DFT results

- Co$_2$MnV$_3$P$_6$O$_{24}$ (P1): r2SCAN+U site-projected magnetic moment of Mn 3.31 Bohr magnetons
- FeLiP$_3$O$_9$ (P2$_1$2$_1$2$_1$): r2SCAN+U site-projected magnetic moment of Fe 3.48 Bohr magnetons
- InY$_3$ (Pm$\bar{3}$m): r²SCAN site-projected magnetic moment of Y 0.41 Bohr magnetons, site-projected magnetic moment of In -0.09 Bohr magnetons
- TcKRbF$_6$ (P$\bar{3}$1c): r²SCAN site-projected magnetic moment of Tc 1.74 Bohr magnetons, site-projected magnetic moment of F 0.07 Bohr magnetons